Computed values

| Compound | Symmetry | Theory | Heat of formation [eV per atom] | measured |
|---|---|---|---|---|
| K<sub>4</sub>Cu<sub>3</sub>O<sub>6</sub> | C2/m | r²SCAN | -1.20 | - |
| Cs<sub>2</sub>Zn<sub>3</sub>GeSb<sub>4</sub> | C222 | r²SCAN | -0.30 | - |
| sodium zirconium chloride (Na<sub>2</sub>ZrCl<sub>6</sub>) | R-3 | HSE06+D3 | -2.08 | Na2ZrCl6 (P-3m1): formation enthalpy -1835 kJ/mol (298 K) |
| AgTcCl6 | C2 | HSE06+D3 | -0.71 | - |
| GdYH<sub>4</sub> | P4/mmm | r²SCAN | -0.77 | - |
| LiCd<sub>2</sub>Te<sub>2</sub>F<sub>13</sub> | C2 | r2SCAN+D4 | -2.40 | - |
| CsMnCl<sub>4</sub> | P4/mbm | r2SCAN+U+rVV10 | -1.60 | - |
| Na<sub>2</sub>MgFeF<sub>6</sub> | C2/m | r²SCAN | -3.05 | - |
| NaLi<sub>2</sub>AuO<sub>2</sub> | Ibam | HSE06+D3 | -1.35 | - |
| Fe<sub>2</sub>(AsO<sub>4</sub>)(PO<sub>4</sub>) | P1 | r2SCAN+U | -1.83 | - |
| LiTl<sub>2</sub>ScCl<sub>6</sub> | Fm-3m | r2SCAN+rVV10 | -1.95 | - |
| BaMgZnBi<sub>2</sub> | P2/m | r²SCAN | -0.62 | - |